DFT (PBEsol) predicts that Ba$_{2}$CuN$_{2}$ (space group I4/mmm, no. 139) has a formation energy from the elements of -0.4 eV per atom.
hybrid DFT (HSE06) gives Mg$_{6}$SeTe$_{5}$ (space group R3, no. 146) (+3% biaxial (10-10) strain at constant perpendicular cell length) a computed E$_{g}$^dir of 2.815 eV, an E(ε) − E(0) of 15.00 meV atom⁻¹ and an avg. in-plane stress (+ = tension) of 2.339 GPa.
DFT (PBEsol) predicts that Ta2ZrMoP4 (space group Pmm2) (cell parameters taken from Ta2NbMoP4) has a computed E$_{gap}$ of 0.0 eV.
DFT (PBEsol) gives FeRhCu4 (space group Amm2) a density ρ of 9.637 g/cm^3, a mean distance to the closest neighbouring atom of 2.502 Å, an a-axis lattice constant of 4.174 Å, a length of lattice vector b of 7.673 Å, a cell length c of 4.443 Å and an average nearest-neighbor distance at the 12-coordinate Cu site of 2.561 Å.